HSE06 predicts that substitutional Tc on the Ga site in GaInO4Zn (space group P2/m, #10) (Ga and Zn ordered in rows, charge +2, spin 1, about Cs symmetry, nucleus: Tc with 5 O at 1.78 to 2.10 Å, part of the defect and with the most spin) has a N↑ − N↓ in the atom's Voronoi cell of 1.487 electrons, a s-projected spin magnetization within the atom's PAW sphere of 0.006 electrons, a d-orbital spin population in the atom's PAW sphere of 1.437 electrons and a f-projected spin magnetization within the atom's PAW sphere of 0.001 electrons.